Simulation summary

a free-standing (001) film of 6 cation layers cut from polar orthorhombic (Pca21) ZrO2, polar axis c, in-plane lattice relaxed, with areas as cut, with 1 × (OH⁻ added on the positive face and H⁺ added on the negative face) per 27 Å² cell; r²SCAN on r²SCAN+rVV10 geometries (remark: not checked against measurements; sensitive to the arrangement of H); E_vac at the face with positive polarisation charge referenced to E_vac at the face with negative polarisation charge 0.00 eV
gas-phase dissociative ionization e⁻ + Ru(allyl)Br(CO)3 → Ru(allyl)(CO)3 + Br⁺ + 2 e⁻; PBE0-D3(BJ)//ωB97X-D3(BJ) (remark: not checked against measurements); thermodynamic energy threshold E_thr at 0 K 14.70 eV
wurtzite GaN [P63mc], As on N's site, charge +1, spin 1/2, about C1 symmetry, nucleus: N with 4 Ga at 1.91 to 1.97 Å, 3.23 Å from the atom with the most spin; HSE06; l = 1 component of the spin population in the atom's PAW sphere 0.073 electrons
a-MoO3 with 4.1 OH/nm² (Mo native oxide model), reaction [C2H3O2]* + HfCl4 → Cl* + [C2H3O2]HfCl3* at a full inhibitor layer of acetic acid (bound by AcOH + OH* → C2H3O2* + H2O; 4.1 per nm²), 1.46 nm² cell, gas at 10 Pa; transition-state theory on r²SCAN+rVV10 (remark: not checked against measurements; a lower path may exist; a structure isn't fully relaxed; from a constrained structure, not a true saddle; one patch of a glass that a learned potential made; other bonds change too; the reference layer relaxed to a lower form; with estimated vibrations); Arrhenius activation energy of the reaction from the adsorbed state at 250 °C 0.89 eV; log10 of the attempt frequency for reaction from the adsorbed state in s⁻¹ at 250 °C 13.1; log10 of the forward rate constant from the adsorbed state (s⁻¹) at 250 °C 4.5; log10(r_fwd / s⁻¹) per site at 250 °C, reverse reaction neglected 3.8
formation of the [Pd(OH)5(H2O)]⁻ anion by H⁺ release from aqueous [Pd(OH)4(H2O)2]; r²SCAN-D4/SMD//B3LYP-D4 with 12 explicit outer waters (remark: the same calculation in ωB97M-V/SMD missed its lab check; the method's mean absolute error on like measurements is 2.6 log units); ionisation constant pKa at 25 °C 3.2
polar orthorhombic HfO2 (space group 29) with cation-site Ba at 3.12% and compensating O vacancies on 1.56% of the O sublattice, stress-free, one quasi-random Hf31BaO63 cell, single domain, axis 1 the long one and 3 along the polarization as counted from fluorite; LDA (remark: not checked against measurements); second-order elastic constant C44 93 GPa; second-order elastic constant C55 94 GPa; second-order elastic constant C66 129 GPa
Si-I, defect pair of an interstitial C atom and an interstitial C atom, charge -1, spin 1/2, about Cs symmetry, nucleus: Si with 4 Si at 2.32 to 2.36 Å, 3.14 Å from the atom with the most spin, mean of 2 alike; r²SCAN on HSE06 geometries (remark: the isotropic part lacks core polarization); ²⁹Si isotropic hyperfine coupling constant -39.5 MHz; anisotropic part b of the silicon-29 hyperfine interaction (where A∥ = a + 2b) -4.43 MHz
decomposition HCN* → CN* + H* over Si-terminated IrSi(011), indexed with b < a < c; rev-vdW-DF2; breaking C-H bond distance at the TS 1.46 Å; imaginary frequency of the transition state (magnitude, rigid slab) 1113 cm⁻¹; net atomic Bader charges summed over the adsorbate in the transition state -0.89 e; zero-point energy correction to the forward activation energy -0.17 eV